DFT results

With HSE06 on r²SCAN geometries, we obtain for an O atom (neighbours Ga at 1.82 Å (which has 4 O), In at 2.10 Å (6 O), In at 2.17 Å (3 O); 2.78 Å from the defect) at an O vacancy holding one H (charge 0; as H on metal; the missing O was bonded to 2 Ga and 1 Zn; nearest metals Zn at 2.1 Å, In at 2.1 Å, In at 2.5 Å, Ga at 3.2 Å and Ga at 3.6 Å) in amorphous In-Ga-Zn oxide (In:Ga:Zn = 2:3:1) (remark: not checked against measurements; a learned potential made the glass; this form is never the stable one in HSE06) a ¹⁷O isotropic hfcc of -67.1 MHz, a principal ¹⁷O HFCC (smallest in magnitude) of -56.9 MHz, a ¹⁷O HFC tensor principal value of intermediate magnitude of -57.2 MHz and a ¹⁷O hyperfine principal value (largest in magnitude) of -87.2 MHz. With r²SCAN, we obtain for an O atom (neighbours Ga at 1.87 Å (which has 4 O), Zn at 2.13 Å (4 O), In at 2.27 Å (5 O), In at 2.53 Å (4 O); 1.94 Å from the defect) at an O vacancy (charge +1; the missing O was bonded to 2 In and 1 Zn; nearest metals In at 2.0 Å, In at 2.1 Å, Zn at 2.1 Å, Ga at 2.9 Å and Zn at 3.4 Å) in a-InGaZnO4 model prepared by cooling at 3 K/ps (remark: not checked against measurements; a learned potential made the glass; this form is never the stable one in HSE06) a ¹⁷O isotropic hfcc of -73.1 MHz, a principal ¹⁷O HFCC (smallest in magnitude) of -66.9 MHz, a ¹⁷O HFC tensor principal value of intermediate magnitude of -67.2 MHz and a ¹⁷O hyperfine principal value (largest in magnitude) of -85.1 MHz. Calculations on an O atom (neighbours Ga at 1.87 Å (which has 4 O), Zn at 1.95 Å (4 O), Zn at 2.06 Å (4 O), Zn at 2.31 Å (4 O); 2.41 Å from the defect) at interstitial H (charge 0; as H on metal; nearest metals Zn at 1.7 Å, In at 2.2 Å, Zn at 2.4 Å, Zn at 2.6 Å and Zn at 3.2 Å) in amorphous 1:1:2 indium-gallium-zinc oxide with LAK on r²SCAN geometries (remark: a learned potential made the glass; the structure isn't a minimum in HSE06; this form is never the stable one in HSE06) yield a ¹⁷O isotropic hfcc of -49.7 MHz, a principal ¹⁷O HFCC (smallest in magnitude) of -29.3 MHz, a ¹⁷O HFC tensor principal value of intermediate magnitude of -29.6 MHz and a ¹⁷O hyperfine principal value (largest in magnitude) of -90.4 MHz. Calculations on an O atom (neighbours Ga at 1.89 Å (which has 5 O), Ga at 1.93 Å (5 O), In at 2.33 Å (4 O), In at 2.35 Å (6 O); 3.44 Å from the defect) at an O vacancy (charge +1; the missing O was bonded to 4 In; nearest metals In at 2.2 Å, In at 2.2 Å, In at 2.3 Å, In at 2.3 Å and Ga at 3.8 Å) in amorphous 3:1:1 indium-gallium-zinc oxide with r²SCAN (remark: not checked against measurements; a learned potential made the glass; it may ionize in a larger cell; this form is never the stable one in HSE06) yield a ¹⁷O isotropic hfcc of -37.1 MHz, a principal ¹⁷O HFCC (smallest in magnitude) of -30.4 MHz, a ¹⁷O HFC tensor principal value of intermediate magnitude of -30.5 MHz and a ¹⁷O hyperfine principal value (largest in magnitude) of -50.4 MHz. Calculations on an O atom (neighbours Ga at 1.88 Å (which has 4 O), Zn at 2.00 Å (3 O), Zn at 2.05 Å (4 O), Zn at 2.38 Å (5 O); 2.46 Å from the defect) at an O vacancy (charge +1; the missing O was bonded to 1 Ga and 3 Zn; nearest metals Zn at 1.7 Å, Zn at 1.9 Å, Zn at 2.2 Å, Zn at 2.9 Å and Ga at 2.9 Å) in amorphous 1:3:6 indium-gallium-zinc oxide with r²SCAN (remark: not checked against measurements; a learned potential made the glass; this form is never the stable one in HSE06) yield a ¹⁷O isotropic hfcc of -33.2 MHz, a principal ¹⁷O HFCC (smallest in magnitude) of -27.4 MHz, a ¹⁷O HFC tensor principal value of intermediate magnitude of -27.5 MHz and a ¹⁷O hyperfine principal value (largest in magnitude) of -44.8 MHz. Calculations on an O atom (neighbours Ga at 1.89 Å (which has 5 O), Ga at 1.89 Å (4 O), Ga at 1.92 Å (3 O); 2.62 Å from the defect) at an O vacancy holding one H (charge 0; as H on metal; the missing O was bonded to 3 Ga; nearest metals Ga at 1.3 Å, Ga at 1.7 Å, Ga at 2.8 Å, Ga at 3.3 Å and Ga at 3.5 Å) in a-GaZnO (Ga:Zn = 5:1) with r²SCAN (remark: not checked against measurements; a learned potential made the glass; this form is never the stable one in HSE06) yield a ¹⁷O isotropic hfcc of -46.5 MHz, a principal ¹⁷O HFCC (smallest in magnitude) of -37.0 MHz, a ¹⁷O HFC tensor principal value of intermediate magnitude of -37.2 MHz and a ¹⁷O hyperfine principal value (largest in magnitude) of -65.3 MHz. With HSE06 on r²SCAN geometries, we obtain for an O atom (neighbours Ga at 1.85 Å (which has 4 O), Zn at 1.94 Å (3 O), Zn at 2.02 Å (4 O), Zn at 2.09 Å (3 O); 2.77 Å from the defect) at an O vacancy (charge +1; the missing O was bonded to 4 Zn; nearest metals Zn at 1.9 Å, Zn at 1.9 Å, Zn at 2.1 Å, Zn at 2.8 Å and Ga at 3.3 Å) in a-GaZnO (Ga:Zn = 1:1) (remark: not checked against measurements; a learned potential made the glass; this form is never the stable one in HSE06) a ¹⁷O isotropic hfcc of -77.0 MHz, a principal ¹⁷O HFCC (smallest in magnitude) of -65.0 MHz, a ¹⁷O HFC tensor principal value of intermediate magnitude of -65.0 MHz and a ¹⁷O hyperfine principal value (largest in magnitude) of -102 MHz. Calculations on an O atom (neighbours Ga at 1.82 Å (which has 4 O), Ga at 1.87 Å (3 O), Ga at 2.03 Å (5 O); 3.07 Å from the defect) at an O vacancy (charge +1; the missing O was bonded to 3 Ga; nearest metals Ga at 1.7 Å, Ga at 1.9 Å, Ga at 2.3 Å, In at 3.5 Å and Ga at 3.7 Å) in a-InGaO (In:Ga = 1:5) with HSE06 on r²SCAN geometries (remark: not checked against measurements; a learned potential made the glass; this form is never the stable one in HSE06) yield a ¹⁷O isotropic hfcc of -25.9 MHz, a principal ¹⁷O HFCC (smallest in magnitude) of -12.5 MHz, a ¹⁷O HFC tensor principal value of intermediate magnitude of -12.9 MHz and a ¹⁷O hyperfine principal value (largest in magnitude) of -52.3 MHz. Calculations on an O atom (neighbours Ga at 1.88 Å (which has 3 O), Ga at 1.89 Å (4 O), Zn at 2.09 Å (4 O); 3.22 Å from the defect) at an O vacancy (charge +1; the missing O was bonded to 2 Ga and 1 Zn; nearest metals Ga at 1.9 Å, Zn at 2.3 Å, Ga at 2.4 Å, Ga at 2.9 Å and Ga at 3.3 Å) in a-GaZnO (Ga:Zn = 2:1) with r²SCAN (remark: not checked against measurements; a learned potential made the glass; this form is never the stable one in HSE06) yield a ¹⁷O isotropic hfcc of -29.6 MHz, a principal ¹⁷O HFCC (smallest in magnitude) of -18.8 MHz, a ¹⁷O HFC tensor principal value of intermediate magnitude of -19.2 MHz and a ¹⁷O hyperfine principal value (largest in magnitude) of -50.9 MHz. With HSE06 on r²SCAN geometries, we obtain for an O atom (neighbours Ga at 1.87 Å (which has 3 O), In at 2.23 Å (5 O), In at 2.29 Å (6 O), In at 2.32 Å (6 O); 2.68 Å from the defect) at an O vacancy (charge +1; the missing O was bonded to 2 In, 1 Ga and 1 Zn; nearest metals Ga at 1.8 Å, In at 2.0 Å, Zn at 2.4 Å, In at 2.7 Å and In at 3.6 Å) in amorphous In-Ga-Zn oxide (In:Ga:Zn = 5:1:6) (remark: not checked against measurements; a learned potential made the glass; this form is never the stable one in HSE06) a ¹⁷O isotropic hfcc of -44.7 MHz, a principal ¹⁷O HFCC (smallest in magnitude) of -31.0 MHz, a ¹⁷O HFC tensor principal value of intermediate magnitude of -31.4 MHz and a ¹⁷O hyperfine principal value (largest in magnitude) of -71.6 MHz. Calculations on an O atom (neighbours Ga at 1.83 Å (which has 3 O), Zn at 1.91 Å (4 O), Zn at 1.95 Å (4 O); 2.39 Å from the defect) at an O vacancy (charge +1; the missing O was bonded to 1 Ga and 3 Zn; nearest metals Ga at 1.7 Å, Zn at 1.8 Å, Zn at 2.8 Å, Zn at 2.8 Å and Zn at 3.1 Å) in a-GaZnO (Ga:Zn = 1:5) with LAK on r²SCAN geometries (remark: not checked against measurements; a learned potential made the glass; this form is never the stable one in HSE06) yield a ¹⁷O isotropic hfcc of -55.4 MHz, a principal ¹⁷O HFCC (smallest in magnitude) of -44.9 MHz, a ¹⁷O HFC tensor principal value of intermediate magnitude of -45.4 MHz and a ¹⁷O hyperfine principal value (largest in magnitude) of -76.0 MHz. With LAK on r²SCAN geometries, we obtain for an O atom (neighbours Ga at 1.90 Å (which has 4 O), Zn at 2.07 Å (3 O), In at 2.08 Å (6 O), In at 2.42 Å (5 O); 3.24 Å from the defect) at an O vacancy (charge +1; the missing O was bonded to 2 In, 1 Ga and 1 Zn; nearest metals In at 2.1 Å, Zn at 2.2 Å, In at 2.4 Å, Ga at 3.0 Å and Zn at 3.1 Å) in amorphous 1:3:2 indium-gallium-zinc oxide (remark: not checked against measurements; a learned potential made the glass; this form is never the stable one in HSE06) a ¹⁷O isotropic hfcc of -86.0 MHz, a principal ¹⁷O HFCC (smallest in magnitude) of -77.0 MHz, a ¹⁷O HFC tensor principal value of intermediate magnitude of -78.0 MHz and a ¹⁷O hyperfine principal value (largest in magnitude) of -104 MHz.